Calculated properties

tetragonal tin selenide (SnSe2) in I-42d, tetragonal; a photodiode's simulation (drift-diffusion, with HSE06's gap and AMSET on r2SCAN's bands); photodiode 3 dB bandwidth 7.16 GHz; bandwidth-efficiency product 7.16 GHz; photodiode saturation current density 526.5 A/cm²; photodiode quantum efficiency (QE) at 213 nm 100 %